Simulation summary

Q: What does HSE06 give for K₂PdAs₂ (Cmcm, #63)?
A: The theoretical minimum direct band gap is 1.61 eV.